Computed values

At the DFT-r2SCAN level, La2YIr4Ge3 (space group P-4m2) shows a wavelength of the reflectance dip of 670 nm and a R at the reflectance dip of 42 %. According to r2SCAN+rVV10, NaCl-type GdTe has a bare plasma frequency ωpl of 4.23 eV, a root mean square (RMS) electron velocity on the Fermi surface of 5.78 ×10⁵ m/s and a ρ0 × λ of 17.2 ×10⁻¹⁶ Ω m². At the DFT-r2SCAN level, SrCoC (space group P2_1/c) shows an average Bader volume of Sr of 18.6 Å³, an average Bader volume of Co of 15.2 Å³ and an average Bader volume of C of 14.2 Å³. At the DFT-r2SCAN level, LaCoNiP2 (space group I-4m2) shows a DOS-weighted average of E − EF over occupied Ni 3d states of -2.72 eV, a 3p orbital population per P atom (occupied states) of 3.7 and a DOS-weighted average of E − EF over occupied P 3p states of -4.30 eV. At the DFT-r2SCAN level, Li2La2Ge3 (space group Cmcm) shows a 5d orbital population per La atom (occupied states) of 2.2, a DOS-weighted average of E − EF over occupied La 5d states of -2.16 eV, a 4f orbital population per La atom (occupied states) of 0.2, a DOS-weighted average of E − EF over occupied La 4f states of -1.49 eV, a 4s orbital population per Ge atom (occupied states) of 1.4 and a DOS-weighted average of E − EF over occupied Ge 4s states of -8.26 eV. According to DFT-r2SCAN, Sc6Ge2As3Te (space group C2/m) has a calculated band-gap energy of 0.00 eV. At the DFT-r2SCAN level, NiIr2 (space group I4/mmm) shows a density of electronic states at εF of 1.00 per eV per atom. At the DFT-r2SCAN level, Rh12Si5 (space group I4/m) shows a partial DOS of Rh 4d states at EF per eV and Rh atom of 1.04 and a partial DOS of Si 3p states at EF per eV and Si atom of 0.14. At the DFT-r2SCAN level, CuPdSe (space group C2/m) shows an imaginary part of the interband dielectric function at 3 eV of 9.0 and an imaginary part of the interband dielectric function at 5 eV of 5.9. According to r2SCAN+rVV10, CuPS3 (space group C2/m) has a density of electronic states at εF of 0.34 per eV per atom. At the r2SCAN+rVV10 level, La3AsPO (space group P2_1/m) shows a closest La–O contact distance of 2.35 Å, a closest La–P contact distance of 2.93 Å and a closest La–As contact distance of 3.09 Å. According to DFT-r2SCAN, ScHfAu2Ga2 (space group P-6m2) has a formation energy of -0.67 eV/atom.